Crystal & Symmetry & System & Theory & Remark & E_vac − E_CBM [eV] & expt. \\
\hline
K₂HgSnSe₄ & I4̄2m & (001) surface plane, thickness t = 10.4 Å & DFT-PBEsol & - & 4.98 & - \\
SrUO₄ (strontium uranate) & R3̄m & (112̄0) surface plane, thickness t = 5.8 Å & MVS & - & 2.91 & - \\
Ga₂Se₅ & C2/m & free-standing 2D crystal, number of layers: 2 & HSE06+D3 & - & 3.68 & - \\
ordered Mg₀.₅Hg₀.₅Se & I4̄2d & (110) surface plane, thickness t = 8.5 Å & DFT-r2SCAN & - & 4.21 & - \\
LaInOSe₂ & P4/nmm & (100) surface plane, thickness t = 8.2 Å & DFT-r2SCAN & - & 3.05 & - \\
rutile TiO2 & P42/mnm & (110) surface, 9.8 Å film & DFT-HSE06 & - & 5.51 & TiO2 (rutile, P42/mnm): electron affinity = 3.9 eV (approximate) \\
InB2P2As & P3m1 & (11-20) surface, 3.5 Å film & DFT-r2SCAN & - & 4.12 & - \\
AlSb (aluminum antimonide) & P4₂/mnm & (100) surface plane, thickness t = 11.2 Å & HISS+SOC & - & 4.64 & AlSb (zincblende, F-43m): electron affinity = 3.65 eV \\
ordered Hg₀.₂Zn₀.₈S₀.₆Se₀.₄ & Imm2 & (100) surface plane, thickness t = 3.9 Å & DFT-PBEsol & - & 3.75 & - \\
Bi2SSeI2 & Pm & sheet, 1 layer & HSE06+D3 & doubtful & 4.31 & - \\
BaGaAlTe4 & P4/nbm & (100) surface, 8.4 Å film & BEEF-vdW & - & 4.11 & - \\
K₂Sn₃Te₅ & C2/m & (100) surface plane, thickness t = 6.8 Å & BEEF-vdW & - & 3.58 & - \\
γ-tellurium dioxide & P2₁2₁2₁ & (100) surface plane, thickness t = 8.6 Å & DFT-HSE06 & - & 3.65 & - \\
CdInPSe & - & (112̄0)-cut slab, around 8 Å in thickness, indices relative to the ordered structure's axes & DFT-HSE06 & - & 3.82 & - \\
BeHg₃Te₄ & I4̄2m & (100) surface plane, thickness t = 6.3 Å & TASK & - & 3.87 & - \\
W2S3Te & Cm & sheet, 2 layers & r2SCAN+D3(BJ)-ATM+SOC & doubtful & 5.34 & - \\